- Ga2PSb (P3m1): r2SCAN meta-GGA formation energy -0.27 eV per atom
- SnGeSe4 (P-3m1): PBE+D3(BJ) formation energy -0.24 eV per atom
- Pt1 Ru5 (P-3m1): MACE-MPA-0 (machine-learned potential) formation energy 0.09 eV per atom
- Nb3Fe3Ga2C2 (P-4m2): DFT (PBE) formation energy -0.12 eV per atom